## gaseous SiMe3(OEt), name: ethoxytrimethylsilane
binary-encounter-Bethe (BEB) theory on G0W0 levels//ωB97X-D3(BJ) results
remark: not checked against measurements
electron-impact TICS at 12 eV: 0.413 Å²
electron-impact TICS at 15 eV: 2.16 Å²
electron-impact TICS at 20 eV: 6.91 Å²
electron-impact TICS at 30 eV: 13.8 Å²
electron-impact TICS at 50 eV: 19.3 Å²
electron-impact TICS at 70 eV: 20.4 Å²

## gaseous [NbCl5]2, name: niobium pentachloride dimer
binary-encounter-Bethe (BEB) theory on G0W0 levels//ωB97X-D3(BJ) results
remark: not checked against measurements
electron-impact TICS at 12 eV: 0.531 Å²
electron-impact TICS at 15 eV: 5.83 Å²
electron-impact TICS at 20 eV: 16.9 Å²
electron-impact TICS at 30 eV: 30.7 Å²
electron-impact TICS at 50 eV: 41.2 Å²
electron-impact TICS at 70 eV: 42.9 Å²

## gaseous GaCl2(OCH2CF3), name: dichloro(2,2,2-trifluoroethoxo)gallium
binary-encounter-Bethe (BEB) theory on G0W0 levels//ωB97X-D3(BJ) results
remark: not checked against measurements
electron-impact TICS at 12 eV: 0.0265 Å²
electron-impact TICS at 15 eV: 1.37 Å²
electron-impact TICS at 20 eV: 4.56 Å²
electron-impact TICS at 30 eV: 9.94 Å²
electron-impact TICS at 50 eV: 15.2 Å²
electron-impact TICS at 70 eV: 17.0 Å²

## gaseous AlFI2, name: fluorodiiodoaluminium
binary-encounter-Bethe (BEB) theory on G0W0 levels//ωB97X-D3(BJ) results
remark: not checked against measurements
electron-impact TICS at 12 eV: 1.01 Å²
electron-impact TICS at 15 eV: 3.48 Å²
electron-impact TICS at 20 eV: 7.01 Å²
electron-impact TICS at 30 eV: 11.3 Å²
electron-impact TICS at 50 eV: 13.8 Å²
electron-impact TICS at 70 eV: 13.8 Å²

## gaseous BCl2(OtBu), name: (tert-butoxy)dichloroborane
binary-encounter-Bethe (BEB) theory on G0W0 levels//ωB97X-D3(BJ) results
remark: not checked against measurements
electron-impact TICS at 12 eV: 0.149 Å²
electron-impact TICS at 15 eV: 1.99 Å²
electron-impact TICS at 20 eV: 6.74 Å²
electron-impact TICS at 30 eV: 13.8 Å²
electron-impact TICS at 50 eV: 19.7 Å²
electron-impact TICS at 70 eV: 21.0 Å²

## gaseous PdF2, name: palladium difluoride
binary-encounter-Bethe (BEB) theory on Hartree-Fock orbitals with an ωB97M-V threshold results
remark: not checked against measurements; a ground state's spin is unsure
electron-impact TICS at 12 eV: 0.00294 Å²

## gaseous c-C4F6, name: hexafluorocyclobutene
binary-encounter-Bethe (BEB) theory on G0W0 levels//ωB97X-D3(BJ) results
remark: not checked against measurements
electron-impact TICS at 12 eV: 0.0160 Å²
electron-impact TICS at 15 eV: 0.310 Å²
electron-impact TICS at 20 eV: 1.65 Å²
electron-impact TICS at 30 eV: 5.45 Å²
electron-impact TICS at 50 eV: 9.92 Å²
electron-impact TICS at 70 eV: 11.9 Å²

## gaseous CrOCl4, name: tetrachlorooxochromium
binary-encounter-Bethe (BEB) theory on Hartree-Fock orbitals with an ωB97M-V threshold results
remark: not checked against measurements; its ionization threshold is unsure; Hartree-Fock's electronic state differs from DFT's, so it's rougher; spin-contaminated
electron-impact TICS at 12 eV: 0.0827 Å²